crystal; space group; theory; hole mass (harmonic mean over directions) [m_e]
ordered ScIn0.5Ga0.5O3; #164; DFT (PBE); 0.689
ordered Ga0.4Al0.6P0.8As0.2; #44; DFT (PBEsol); 0.266